r2SCAN run on RhSi (Pnma), Pᵢ defect, lowest-energy site, P kicks out Si and occupies its site, P coordinated by 6 Rh and 2 Si, host Si displaced off-lattice, P referenced to gas-phase P2 (remark: not checked against measurements; the lowest interstitial has a host atom off its site, which may take a high barrier to reach; in the undisturbed crystal it would dissolve less, bind to vacancies more strongly and perhaps move faster) finished: solution energy without ZPE correction = 1.55 eV, solution energy E_sol including zero-point energy = 1.58 eV
PBE0-D3(BJ)//ωB97X-D3(BJ) run on gas-phase ligand exchange Ir(Me-amd)(CO)2 + AlH3 → IrH(CO)2 + AlH2(Me-amd), Me-amd: N,N'-dimethylacetamidinate (remark: not checked against measurements; one step's saddle wasn't found in DFT; part of the path wasn't followed, so the barrier may be higher) finished: singlet TS enthalpy at 298 K with respect to the isolated reactants (step 1 of 2) = -108.2 kJ mol⁻¹
optB88-vdW//rev-vdW-DF2 run on the reaction CH2OH* → HCHO* + H* on Al-terminated Ni2Al3(10-11) (remark: the same calculation in rev-vdW-DF2 missed its lab check) finished: intrinsic activation energy of the surface step, from the adsorbed reactant = 0.55 eV
DD-PBE0 on HSE06 geometries run on α-Al2O3 (R-3c), N on O's site next to interstitial Cu, charge -1, spin 1/2, about C1 symmetry, nucleus: Cu with 1 N at 1.93 Å, 3 O at 2.01 to 2.29 Å and 2 Al at 2.12 to 2.25 Å, part of the defect, 2.12 Å from the atom with the most spin (remark: transition-metal guests' couplings missed their lab check; this charge is never the stable one) finished: A_iso(⁶³Cu) = 2581 MHz, anisotropic part (A∥ − A_iso)/2 of the ⁶³Cu hyperfine interaction = 77.2 MHz
LAK on r²SCAN geometries run on amorphous indium zinc oxide with an atomic In:Zn ratio of 2:1, O atom (bonded to 3 In and 1 Zn; 3.14 Å from the defect) at two interstitial H from a split H2 (charge 0; as one H on metal and a hydroxyl; the metals nearest to either H are Zn at 1.6 Å, Zn at 2.4 Å, In at 2.5 Å, Zn at 2.6 Å and In at 2.7 Å) (remark: such values missed their lab check; a learned potential made the glass) finished: NQCC C_Q for ¹⁷O = 0.85 MHz
r²SCAN molecular dynamics run on α-quartz SiO₂(0001), 9.7 geminal silanols/nm², after OH → Cl exchange of 6.3 per nm², one impact of a neutral 50 eV Ar atom, normal incidence, impact parameters 1.52 Å to Cl (0.7 Å above the surface) and 1.33 Å to O (2.2 Å below), slab at 0 K, depth measured from the topmost host atom, positive inward (remark: the total energy wasn't well conserved; one trajectory, not a mean) finished: kinetic energy (KE) of the bombarding particle after 441.3 fs = 0.05 eV
PBEsol with spin-orbit coupling run on SnS-structured monolayer SnGeSeTe with Ge and Te uppermost and Sn and Se lowermost, energy-minimized from a polar starting model (remark: not checked against measurements) finished: minus the ionisation energy measured to the vacuum above, at 0.80 of the way from Γ to X = -4.270 eV, conduction band minimum relative to the vacuum above (at 0.11 of the way from Y to S) = -3.784 eV
B2GP-PLYP-D3(BJ)//ωB97X-D3(BJ) run on gas-phase dissociative ionization e⁻ + Y(iPr-fmd)3 → Y(iPr-fmd)2 + iPr-fmd⁺ (rearranged) + 2 e⁻, iPr-fmd: N,N'-diisopropylformamidinato (remark: not checked against measurements) finished: thermochemical threshold at 0 K = 11.03 eV
HSE06 ΔSCF on r²SCAN+rVV10 geometries run on bare anatase TiO2(101), S atom (bonded to 2 C, and to Ti of the surface) of intact adsorbed thiophene, coverage 0.86 per nm² (remark: its lab check passed, but had no case like this) finished: E_B(S 2p3/2) (adsorbate-free surface E_vac = 0, calibrated to one experimental line) = 169.55 eV
optB88-vdW//rev-vdW-DF2 run on the reaction CH3C* → CH2C* + H* on Al-terminated NiAl(100) (remark: the same calculation in rev-vdW-DF2 missed its lab check) finished: intrinsic activation energy of the surface step, from the adsorbed reactant = 1.29 eV
r²SCAN+rVV10 run on one Al adatom on the H-saturated 4H-SiC(0001) surface, a single H on each topmost Si atom (remark: may depend on the cell and k-mesh) finished: minimum adatom–H distance in the ground-state adsorption geometry = 2.31 Å, vertical adatom height in the most favourable adsorption site, referenced to the clean surface's outermost atom = 1.77 Å, Bader partial charge at the energetically preferred site = 0.24 e, adatom local spin magnetic moment, magnitude, by Hirshfeld analysis at the energetically most favorable site = 0.63 μ_B
rev-vdW-DF2 run on reaction Ru(acac)3* + O* → Ru(CH3C(O)CHC(CH2)O)(acac)2* + OH* on Ru(0001) precovered with 5.0 O per nm², 1.59 nm² cell, acac: acetylacetonate (remark: this method missed its lab check on clean surfaces' barriers; the clean surface's cell may differ in width) finished: ΔE_a,app (covered − clean), with gas-phase reference states = 0.92 eV
ωB97M-V/C-PCM//B3LYP-D4 run on aqueous cleavage of the Sn-O bond of Sn(OH)3-OIn(OH)2(H2O) (a cluster model of an oxide of In, Ga, Zn or Sn, such as IGZO or ITO) by F⁻, 3 additional explicit waters, etchant concentration 1 mol/L, via initial coordination of the entering group to the metal (remark: this method missed its lab check; includes the metal's uptake of water; the metal may hold too few waters; forms with a further bridge, which can be much lower, were left out) finished: ΔG_RC relative to isolated reactants (T = 25 °C) = -104.9 kJ mol⁻¹, Gibbs free energy of the first transition state (Sn-F bond formation) relative to the separated reactants at 25 °C = -69.4 kJ mol⁻¹, relative Gibbs energy ΔG of the intermediate (bond uncleaved, incoming non-water group bound to the metal, 25 °C, separated reactants as zero) = -130.2 kJ mol⁻¹, Gibbs free energy of the product complex relative to the separated reactants at 25 °C = -92.7 kJ mol⁻¹
r2SCAN run on RuTi (Pm3̄m), N at a vacancy trap on the Ti sublattice, 1 Ru and 4 Ti around N, after a single Ru atom has migrated from its regular site to one normally occupied by Ti finished: lowest of the three local vibrational mode energies of N (host atoms fixed) = 66 meV, second-lowest of the three local vibrational mode energies of N (host atoms fixed) = 70 meV, ħω_max of the three N modes (fixed host) = 72 meV
r²SCAN+rVV10 run on single Pb adatom on a MoSe₂ monolayer finished: minimum adatom–Se distance in the ground-state adsorption geometry = 2.75 Å, vertical adatom height in the most favourable adsorption site, referenced to the clean surface's outermost atom = 2.71 Å, Bader partial charge at the energetically preferred site = 0.25 e, adatom local spin magnetic moment, magnitude, by Hirshfeld analysis at the energetically most favorable site = 1.39 μ_B
LAK on r²SCAN geometries run on amorphous In-Ga-Zn oxide (In:Ga:Zn = 5:1:6), O atom (bonded to 1 In, 1 Ga and 2 Zn; 2.90 Å from the defect) at interstitial H (charge -1; as H on metal; nearest metals In at 1.8 Å, Ga at 2.2 Å, Zn at 2.6 Å, Zn at 2.7 Å and Ga at 2.9 Å) (remark: such values missed their lab check; a learned potential made the glass; usually not the lowest form at this charge) finished: NQCC C_Q for ¹⁷O = -1.75 MHz